At the HSE06+SOC level, n-type carriers in BaSrGa4O8 [Imm2, #44] shows a Seebeck coefficient at 600 K (doping 1e+18 per cm³) of -456 μV/K, a Seebeck coefficient at 600 K (doping 1e+19 per cm³) of -262 μV/K and a Seebeck coefficient at 600 K (doping 1e+20 per cm³) of -99 μV/K.
At the HSE06+SOC level, n-type carriers in CaZnOSe [P63mc, #186] shows a Seebeck coefficient at 600 K (doping 1e+18 per cm³) of -395 μV/K, a Seebeck coefficient at 600 K (doping 1e+19 per cm³) of -206 μV/K and a Seebeck coefficient at 600 K (doping 1e+20 per cm³) of -68 μV/K.